{"compound": "aminated m-HfO2(001) surface with bridging NH2 and bridging OH coverages of 3.8 and 3.8 nm⁻², respectively", "system": "O atom (bonded to H and C, and to Hf of the surface; accepting an H bond from N, donating an H bond to O) of intact adsorbed iPrOH, at a coverage of 0.95/nm²", "method": "HSE06 ΔSCF on r2SCAN+rVV10 geometries", "remark": "its lab check passed, but had no case like this; the surface is metastable, as it has a lower form", "BE(O 1s) relative to E_vac of the surface prior to adsorption (single-line experimental calibration) [eV]": 537.72, "O 1s BE shift from the substrate signal [eV]": 3.03}
{"compound": "α-cristobalite SiO2(101) surface with 4.9 single silanol groups per nm²", "system": "surface O atom (bonded to H and Si, and to In of the adsorbate; donating an H bond to O; 0.1 Å below the adsorbate-free surface's top heavy atom) beside intact adsorbed InI3, at a coverage of 0.61/nm²", "method": "PBEsol ΔSCF on r2SCAN+rVV10 geometries", "remark": "its lab check passed, but had no case like this", "BE(O 1s) relative to E_vac of the surface prior to adsorption (single-line experimental calibration) [eV]": 538.97, "O 1s BE shift from the substrate signal [eV]": 1.02}